Calculated properties

Crystal & Symmetry & Theory & Result \\
\hline
KEu(SeO$_{4}$)$_{2}$ & P$\bar{1}$, No. 2 & r2SCAN & effective mass of electrons 25.00 m_e \\
silica (SiO$_{2}$) & C2/m, No. 12 & r2SCAN & elastic constant C$_{11}$ 67.0 GPa; elastic constant C$_{12}$ 47.8 GPa; elastic constant C$_{13}$ -1.3 GPa; elastic constant C$_{22}$ 73.4 GPa; elastic constant C$_{23}$ 26.6 GPa; elastic constant C$_{33}$ 83.6 GPa \\